We ran B3LYP-D4/C-PCM with 12 explicit outer waters on aqueous-phase [Ir(NH3)(H2O)5]3+ (octahedral structure, 2S + 1 = 1) and found that its average Ir–N distance for coordinated ammonia is 2.059 Å, its ⟨r(Ir–OH2)⟩ is 2.079 Å, its nHB donated to outer-shell waters is 12 and its hydrogen-bond number NHB (donor: outer waters, acceptor: solute) is 2.